crystal	symmetry	case	theory	remark	surface energy [J/m2]	measured
(001)-oriented rock-salt NTi surface	Fm-3m	film 12.6 angstroms in thickness	PBE	doubtful: it includes the strain energy of another functional's geometry	1.16	-
(010)-oriented C6LiNa5 surface	Imm2	film 6.1 angstroms in thickness	PBEsol	-	0.42	-
(100)-oriented As2NiTe2Zn surface	Pmn21	film 8.7 angstroms in thickness	r2SCAN+rVV10	doubtful: it includes the strain energy of another functional's geometry	0.33	-
(100)-oriented Fe2O3Sr surface	Cmmm	film 7.7 angstroms in thickness	PBEsol	-	0.84	-
(001)-oriented MgO3Zn2 surface	Immm	film 13.5 angstroms in thickness	MACE-MPA-0 (machine-learned potential)	-	1.40	-
(11-20)-oriented H3Li2Rb surface	P-3m1	film 10.0 angstroms in thickness	MACE-MPA-0 (machine-learned potential)	doubtful: the cells may differ in a second way, such as a distortion that only some of them made, so their differences needn't come from the stated change	-0.27	-
NiAs-type VP	P63/mmc	(10-10) surface, 5.4 Å film	CHGNet 0.3.0 (machine-learned potential)	-	0.65	-
(111)-oriented Ag surface	Fm-3m	film 7.2 angstroms in thickness	PET-OMat-S (machine-learned potential)	-	0.72	Ag (Fm-3m): mean surface energy 1.14 J/m² (crystal-vapour)